the reaction CH3C(CH)CH3* → CH3C(C)CH3* + H* on Mo(110) by RPBE//rev-vdW-DF2 (remark: not checked against measurements) => reaction energy E_rxn, non-interacting separate adsorbates -0.51 eV
Ru(C₂H₅)* → Ru(CH₃CH)* + H* on Ru(101̄5) by r²SCAN+rVV10//rev-vdW-DF2 (remark: this method puts whole depositions too far uphill) => reaction energy E_rxn, non-interacting separate adsorbates -0.28 eV